Calculated properties

| Crystal | System | Theory | ΔE for anion relaxation from the neutral equilibrium structure [eV] |
|---|---|---|---|
| gaseous NbF4(OiPr) | name: tetrafluoro(isopropoxo)niobium | ωB97M-V//ωB97X-D3(BJ) | -0.95 |